Simulation summary

formula & space group & functional & result \\
\hline
Ti$_{3}$GaC$_{2}$ MAX phase & - & phonons alone in r2SCAN, at 300 K & conduction-electron mean free path at room temperature calculated with r2SCAN plus any correction for spin-orbit interaction 10.3 nm; phonon-limited electrical resistivity at room temperature (r2SCAN, including any spin-orbit correction) 19.10 μΩ-cm \\
Rh$_{2}$NbGa & No. 139 & phonons alone in r2SCAN, at 300 K & conduction-electron mean free path at room temperature calculated with r2SCAN plus any correction for spin-orbit interaction 8.4 nm; phonon contribution to the electrical resistivity at room temperature 32.21 μΩ-cm \\
C49 hafnium disilicide & No. 63 & the Boltzmann equation for a metal (on r2SCAN's electron-phonon coupling, with PBEsol's spin-orbit correction) & conduction-electron mean free path at room temperature calculated with r2SCAN plus any correction for spin-orbit interaction 13.4 nm; phonon-limited electrical resistivity at room temperature (r2SCAN, including any spin-orbit correction) 18.20 μΩ-cm; electrical resistivity of a square nanowire 8 nm wide at room temperature (r2SCAN, with any SOC correction) 30.9 μΩ-cm; electron Drude lifetime τ$_{D}$ at room temperature from r2SCAN, with spin–orbit correction if any 18.1 fs; resistivity along the most resistive direction divided by that along the least resistive (r²SCAN, any spin-orbit correction included) 3.18; minimum over directions of the phonon-limited resistivity ρ at room temperature (r2SCAN, with SOC correction if any) 12.85 μΩ-cm \\
GeSiTe$_{3}$ & No. 162 & the Boltzmann equation for a metal (on r2SCAN's electron-phonon coupling, with PBEsol's spin-orbit correction) & conduction-electron mean free path at room temperature calculated with r2SCAN plus any correction for spin-orbit interaction 5.1 nm; phonon-limited electrical resistivity at room temperature (r2SCAN, including any spin-orbit correction) 122.65 μΩ-cm; electrical resistivity of a square nanowire 8 nm wide at room temperature (r2SCAN, with any SOC correction) 147.4 μΩ-cm; electron Drude lifetime τ$_{D}$ at room temperature from r2SCAN, with spin–orbit correction if any 7.4 fs; ratio of the largest to the smallest principal resistivity 2.14; phonon contribution to the resistivity at room temperature along the best-conducting axis 100.87 μΩ-cm \\
D03 TaW$_{3}$ & - & the Boltzmann equation for a metal (on r2SCAN's electron-phonon coupling, with PBEsol's spin-orbit correction) & conduction-electron mean free path at room temperature calculated with r2SCAN plus any correction for spin-orbit interaction 23.2 nm; phonon contribution to the electrical resistivity at room temperature 5.05 μΩ-cm; electrical resistivity of a square nanowire 8 nm wide at room temperature (r2SCAN, with any SOC correction) 21.3 μΩ-cm; electron Drude lifetime τ$_{D}$ at room temperature from r2SCAN, with spin–orbit correction if any 22.2 fs; resistivity along the most resistive direction divided by that along the least resistive (r²SCAN, any spin-orbit correction included) 1.00; minimum over directions of the phonon-limited resistivity ρ at room temperature (r2SCAN, with SOC correction if any) 5.05 μΩ-cm \\
TaMoC & C2/m & the Boltzmann equation for a metal (on r2SCAN's electron-phonon coupling, with PBEsol's spin-orbit correction) & conduction-electron mean free path at room temperature calculated with r2SCAN plus any correction for spin-orbit interaction 8.4 nm; phonon-limited electrical resistivity at room temperature (r2SCAN, including any spin-orbit correction) 18.45 μΩ-cm; electrical resistivity of a square nanowire 8 nm wide at room temperature (r2SCAN, with any SOC correction) 29.8 μΩ-cm; electron Drude lifetime τ$_{D}$ at room temperature from r2SCAN, with spin–orbit correction if any 13.4 fs; ratio of the largest to the smallest principal resistivity 1.59; phonon contribution to the resistivity at room temperature along the best-conducting axis 14.54 μΩ-cm \\
ScHf$_{2}$N$_{3}$ & No. 164 & the Boltzmann equation for a metal (on r2SCAN's electron-phonon coupling, with PBEsol's spin-orbit correction) & conduction-electron mean free path at room temperature calculated with r2SCAN plus any correction for spin-orbit interaction 6.7 nm; phonon-limited electrical resistivity at room temperature (r2SCAN, including any spin-orbit correction) 15.10 μΩ-cm; electrical resistivity of a square nanowire 8 nm wide at room temperature (r2SCAN, with any SOC correction) 24.9 μΩ-cm; electron mean free time in the Drude model at room temperature 6.49 fs; resistivity along the most resistive direction divided by that along the least resistive (r²SCAN, any spin-orbit correction included) 1.14; minimum over directions of the phonon-limited resistivity ρ at room temperature (r2SCAN, with SOC correction if any) 14.49 μΩ-cm \\
W$_{3}$B & No. 63 & the Boltzmann equation for a metal (on r2SCAN's electron-phonon coupling, with PBEsol's spin-orbit correction) & conduction-electron mean free path at room temperature calculated with r2SCAN plus any correction for spin-orbit interaction 2.8 nm; phonon contribution to the electrical resistivity at room temperature 61.28 μΩ-cm; electrical resistivity of a square nanowire 8 nm wide at room temperature (r2SCAN, with any SOC correction) 56.2 μΩ-cm; electron Drude lifetime τ$_{D}$ at room temperature from r2SCAN, with spin–orbit correction if any 6.4 fs; resistivity along the most resistive direction divided by that along the least resistive (r²SCAN, any spin-orbit correction included) 1.84; minimum over directions of the phonon-limited resistivity ρ at room temperature (r2SCAN, with SOC correction if any) 43.36 μΩ-cm \\
La2Pd3Si & Pmm2 & phonons alone in r2SCAN, at 300 K & conduction-electron mean free path at room temperature calculated with r2SCAN plus any correction for spin-orbit interaction 3.6 nm; phonon contribution to the electrical resistivity at room temperature 67.77 μΩ-cm \\
AuCu3-type LaPd$_{3}$ & - & phonons alone in r2SCAN, at 300 K & conduction-electron mean free path at room temperature calculated with r2SCAN plus any correction for spin-orbit interaction 24.8 nm; phonon-limited electrical resistivity at room temperature (r2SCAN, including any spin-orbit correction) 7.88 μΩ-cm \\
scandium(II) oxide & No. 59 & phonons alone in r2SCAN, at 300 K & conduction-electron mean free path at room temperature calculated with r2SCAN plus any correction for spin-orbit interaction 8.7 nm; phonon-limited electrical resistivity at room temperature (r2SCAN, including any spin-orbit correction) 41.00 μΩ-cm \\
Ca$_{2}$InN & No. 63 & phonons alone in r2SCAN, at 300 K & conduction-electron mean free path at room temperature calculated with r2SCAN plus any correction for spin-orbit interaction 3.8 nm; phonon contribution to the electrical resistivity at room temperature 103.06 μΩ-cm \\
Sc$_{4}$GeTe$_{3}$ & No. 65 & the Boltzmann equation for a metal (on r2SCAN's electron-phonon coupling, with PBEsol's spin-orbit correction) & conduction-electron mean free path at room temperature calculated with r2SCAN plus any correction for spin-orbit interaction 6.4 nm; phonon contribution to the electrical resistivity at room temperature 35.14 μΩ-cm; electrical resistivity of a square nanowire 8 nm wide at room temperature (r2SCAN, with any SOC correction) 52.7 μΩ-cm; electron Drude lifetime τ$_{D}$ at room temperature from r2SCAN, with spin–orbit correction if any 13.6 fs; resistivity along the most resistive direction divided by that along the least resistive (r²SCAN, any spin-orbit correction included) 1.24; minimum over directions of the phonon-limited resistivity ρ at room temperature (r2SCAN, with SOC correction if any) 31.11 μΩ-cm \\
DyZn$_{5}$ & No. 191 & phonons alone in r2SCAN, at 300 K & conduction-electron mean free path at room temperature calculated with r2SCAN plus any correction for spin-orbit interaction 8.7 nm; phonon-limited electrical resistivity at room temperature (r2SCAN, including any spin-orbit correction) 17.59 μΩ-cm \\
Ti3ON & R3c & phonons alone in r2SCAN, at 300 K & conduction-electron mean free path at room temperature calculated with r2SCAN plus any correction for spin-orbit interaction 2.3 nm; phonon contribution to the electrical resistivity at room temperature 72.92 μΩ-cm \\
Sc2MgGe2 & P4/mbm & phonons alone in r2SCAN, at 300 K & conduction-electron mean free path at room temperature calculated with r2SCAN plus any correction for spin-orbit interaction 10.4 nm; phonon-limited electrical resistivity at room temperature (r2SCAN, including any spin-orbit correction) 30.27 μΩ-cm \\
niobium indium carbide MAX phase & No. 194 & phonons alone in r2SCAN, at 300 K & conduction-electron mean free path at room temperature calculated with r2SCAN plus any correction for spin-orbit interaction 6.5 nm; phonon contribution to the electrical resistivity at room temperature 24.01 μΩ-cm \\
Sc3Hf2Sb3 & P63/mcm & the Boltzmann equation for a metal (on r2SCAN's electron-phonon coupling, with PBEsol's spin-orbit correction) & conduction-electron mean free path at room temperature calculated with r2SCAN plus any correction for spin-orbit interaction 7.3 nm; phonon-limited electrical resistivity at room temperature (r2SCAN, including any spin-orbit correction) 31.04 μΩ-cm; electrical resistivity of a square nanowire 8 nm wide at room temperature (r2SCAN, with any SOC correction) 28.0 μΩ-cm; electron Drude lifetime τ$_{D}$ at room temperature from r2SCAN, with spin–orbit correction if any 15.6 fs; ratio of the largest to the smallest principal resistivity 2.17; phonon contribution to the resistivity at room temperature along the best-conducting axis 19.87 μΩ-cm \\
Ti5ON4 & Immm & phonons alone in r2SCAN, at 300 K & conduction-electron mean free path at room temperature calculated with r2SCAN plus any correction for spin-orbit interaction 2.0 nm; phonon-limited electrical resistivity at room temperature (r2SCAN, including any spin-orbit correction) 30.38 μΩ-cm \\
Y$_{2}$Rh$_{2}$Sn & No. 15 & the Boltzmann equation for a metal (on r2SCAN's electron-phonon coupling, with PBEsol's spin-orbit correction) & conduction-electron mean free path at room temperature calculated with r2SCAN plus any correction for spin-orbit interaction 2.6 nm; phonon-limited electrical resistivity at room temperature (r2SCAN, including any spin-orbit correction) 85.85 μΩ-cm; electrical resistivity of a square nanowire 8 nm wide at room temperature (r2SCAN, with any SOC correction) 77.7 μΩ-cm; electron Drude lifetime τ$_{D}$ at room temperature from r2SCAN, with spin–orbit correction if any 7.0 fs; ratio of the largest to the smallest principal resistivity 2.47; phonon contribution to the resistivity at room temperature along the best-conducting axis 61.29 μΩ-cm \\
CaGaSn & No. 194 & the Boltzmann equation for a metal (on r2SCAN's electron-phonon coupling, with PBEsol's spin-orbit correction) & conduction-electron mean free path at room temperature calculated with r2SCAN plus any correction for spin-orbit interaction 23.4 nm; phonon-limited electrical resistivity at room temperature (r2SCAN, including any spin-orbit correction) 45.66 μΩ-cm; electrical resistivity of a square nanowire 8 nm wide at room temperature (r2SCAN, with any SOC correction) 101.7 μΩ-cm; electron Drude lifetime τ$_{D}$ at room temperature from r2SCAN, with spin–orbit correction if any 37.9 fs; ratio of the largest to the smallest principal resistivity 1.42; phonon contribution to the resistivity at room temperature along the best-conducting axis 36.60 μΩ-cm \\
Pd5P & C2/m & phonons alone in r2SCAN, at 300 K & conduction-electron mean free path at room temperature calculated with r2SCAN plus any correction for spin-orbit interaction 7.3 nm; phonon contribution to the electrical resistivity at room temperature 19.35 μΩ-cm \\
CdPb$_{2}$As$_{2}$ & No. 166 & the Boltzmann equation for a metal (on r2SCAN's electron-phonon coupling, with PBEsol's spin-orbit correction) & conduction-electron mean free path at room temperature calculated with r2SCAN plus any correction for spin-orbit interaction 3.4 nm; phonon contribution to the electrical resistivity at room temperature 87.95 μΩ-cm; electrical resistivity of a square nanowire 8 nm wide at room temperature (r2SCAN, with any SOC correction) 113.8 μΩ-cm; electron Drude lifetime τ$_{D}$ at room temperature from r2SCAN, with spin–orbit correction if any 4.3 fs; resistivity along the most resistive direction divided by that along the least resistive (r²SCAN, any spin-orbit correction included) 1.05; minimum over directions of the phonon-limited resistivity ρ at room temperature (r2SCAN, with SOC correction if any) 86.68 μΩ-cm \\
HfZr$_{12}$Al$_{3}$ & No. 123 & the Boltzmann equation for a metal (on r2SCAN's electron-phonon coupling, with PBEsol's spin-orbit correction) & conduction-electron mean free path at room temperature calculated with r2SCAN plus any correction for spin-orbit interaction 1.8 nm; phonon-limited electrical resistivity at room temperature (r2SCAN, including any spin-orbit correction) 113.86 μΩ-cm; electrical resistivity of a square nanowire 8 nm wide at room temperature (r2SCAN, with any SOC correction) 115.7 μΩ-cm; electron mean free time in the Drude model at room temperature 5.66 fs; resistivity along the most resistive direction divided by that along the least resistive (r²SCAN, any spin-orbit correction included) 1.63; minimum over directions of the phonon-limited resistivity ρ at room temperature (r2SCAN, with SOC correction if any) 99.14 μΩ-cm \\